DFT results

## Co3Ga intermetallic, thin (100)-oriented layer, roughly 7 Å in thickness, outermost Ga sites occupied by In
HSE results
remark: doubtful: the cells may be in different spin or electronic states, so their differences needn't come from the stated change
work function: 4.22 eV

## Cs4AuBr3 (Cmmm)
DD-r2SCANH results
computed band gap: 5.27 eV

## indium gallium phosphide In3GaP4 (I-42m), (100) facet, film 5.8 angstroms in thickness
MS-PBEl results
ionization potential: 5.21 eV

## scandium indium aluminum nitride Sc2InAlN4 (P4/mmm), (110) facet, film 6.7 angstroms in thickness
HSE12 results
electron affinity: 2.90 eV

## Y2InAlN4 (Pm), neutral Y vacancy (site 1 of 2), 32-atom cell
r²SCAN results
net spin moment of the cell: 3 μB
largest spin moment on one atom: 0.645 μB

## MgLaCuZn intermetallic (F-43m), (110) facet, film 4.9 angstroms in thickness
r²SCAN results
density of states within about 0.2 eV of the Fermi level: 0.608 states/eV per atom

## scandium sesquitelluride (Sc2Te3) (P-1), Bi atom occupying a Te lattice site (4-fold site), site fraction 1/18
HSE results
substitution energy: 2.44 eV

## Ac1 H1 O1 (10-10) surface (R-3m), film 7.2 angstroms in thickness
HISS results
electron affinity: 1.58 eV

## As1 Te2 Tl1 (11-20) surface (R3m), film 6.2 angstroms in thickness
PET-OMat-S (machine-learned potential) results
surface energy: 0.21 J/m²

## ZrTiCu intermetallic (I4mm), (110) facet, film 8.6 angstroms in thickness
HSE results
work function: 3.88 eV

## Hf2Ta2C3 (C2/m), (001) surface, 15.9 Å film
SCAN+rVV10 results
remark: doubtful: it includes the strain energy of another functional's geometry
surface energy: 2.73 J/m²

## B2 Co1 N2 Ni1 Y2 (P-4m2), neutral vacant Y site, periodic cell with 32 atoms
r2SCAN+rVV10 results
density of states within about 0.4 eV of the Fermi level: 0.208 states/eV per atom